Compound & Space group & Case & Method & Result \\
\hline
indium aluminum gallium nitride In2AlGa3N6 & Pm, No. 6 & - & DFT-r2SCAN & CBM effective mass 0.15 m₀ \\
Ba4SbTe2Br & I4/mmm & (100) surface, 3.4 Å film & DFT-r2SCAN & E_vac − E_CBM 1.8 eV \\
scandium iron carbide Sc3FeC3 & Cmcm, No. 63 & point defect Mo(Fe), 1/4 substitution & DFT-PBEsol & substitutional energy 0.4 eV \\
K2MgH3F & Immm & - & r2SCAN+D4 & CBM effective mass 0.54 m₀ \\